Simulation summary

Formula	Case	Method	Remark	Result
hydroxylated monoclinic HfO2(-111), with 2.3 terminal OH, 2.3 bridging OH and 2.3 H2O per nm²	F atom (bonded to Hf of the surface) of reacted F2 (split into 2 × F (on Hf)), coverage 0.76 per nm²	PBEsol ΔSCF on r²SCAN+rVV10 geometries	its lab check passed, but had no case like this; other products may be lower	BE(F 1s) relative to E_vac of the surface prior to adsorption (single-line experimental calibration) 688.46 eV
Si0.5Ge0.5(100), with OH on each dimer's Si and H on its Ge, on alternate sides of the row	F atom (bonded to Cl; accepting an H bond from O; one of 3 alike) of intact adsorbed ClF3, coverage 0.82 per nm²	PBEsol ΔSCF on r²SCAN+rVV10 geometries	one random arrangement of the alloy; at best metastable, as a reacted form is lower; less sure, as electrons probably drifted into a level that the hole pulls down	BE(F 1s) relative to E_vac of the surface prior to adsorption (single-line experimental calibration) 688.32 eV
a-SiO₂/a-InGaZnO₄ stack (model 2)	added F atom (bonded to 2 In at 2.25 to 2.37 Å with an angle of 102°; 1.9 Å into the amorphous InGaZnO4 from the interface) at an O vacancy with added F (charge +1; 1.9 Å into the amorphous InGaZnO4 from the interface) in a stack	HSE06 ΔSCF	atoms' shifts narrowly missed their lab check; one small model of the interface	F 1s core-electron binding energy (CEBE) relative to Ev of amorphous InGaZnO₄, after one-point calibration to experiment 682.56 eV
Si(100)-(2×1) with the dangling bond of every dimer atom saturated by one F	surface F atom (bonded to Si, and to Zr of the adsorbate; level with the adsorbate-free surface's top heavy atom; one of 2 alike) beside intact adsorbed ZrCl4, adsorbed at a surface density of 0.85 × 10¹⁴ per cm²	r²SCAN ΔSCF on r²SCAN+rVV10 geometries	its lab check passed, but had no case like this; at best metastable, as a reacted form is lower	BE(F 1s) relative to E_vac of the surface prior to adsorption (single-line experimental calibration) 692.05 eV
OH-terminated anatase TiO₂(001) (4.7 terminal OH nm⁻²)	F atom (bonded to 2 Ti of the surface) of reacted NF3 (split into NO (with O from the slab, with no bond to the surface) and 3 × F (on Ti)), adsorbed at a surface density of 0.78 × 10¹⁴ per cm²	r²SCAN ΔSCF on r²SCAN+rVV10 geometries	its lab check passed, but had no case like this; the real surface's full reconstruction is left out; other products may be lower	BE(F 1s) relative to E_vac of the surface prior to adsorption (single-line experimental calibration) 690.54 eV
AlN(0001) with 0.75 F per top-layer Al atom	surface F atom (bonded to Al; 0.1 Å below the adsorbate-free surface's top heavy atom; F-Al 1.67 Å; one of 2 alike) beside intact adsorbed aniline, adsorbed at a surface density of 1.00 × 10¹⁴ per cm²	PBEsol ΔSCF on r²SCAN+rVV10 geometries	its lab check passed, but had no case like this; the slab has an unscreened polarization field; the slab's own field lowers the top's lines by roughly 0.55 eV against the substrate's; a bond of the surface opens	BE(F 1s) relative to E_vac of the surface prior to adsorption (single-line experimental calibration) 690.69 eV
bare h-La₂O₃(0001)	F atom (bonded to 2 La of the surface) of reacted SF6 (split into F4S (on La) and 2 × F (on La)), adsorbed at a surface density of 0.83 × 10¹⁴ per cm²	HSE06 ΔSCF on r²SCAN+rVV10 geometries	its lab check passed, but had no case like this; other products may be lower; a little less sure, as it converged slowly	BE(F 1s) relative to E_vac of the surface prior to adsorption (single-line experimental calibration) 688.55 eV
(111) face of TiN with NH filling all positions of the missing next nitrogen layer	F atom (bonded to Ti of the surface; accepting an H bond from N; one of 2 alike) of reacted F2 (split into 2 × F (on Ti)), adsorbed at a surface density of 1.08 × 10¹⁴ per cm²	PBEsol ΔSCF on r²SCAN+rVV10 geometries	its lab check passed, but had no case like this; an idealized termination; other products may be lower	F 1s core-level binding energy (CLBE, Fermi-level reference, aligned to one measured peak) 683.85 eV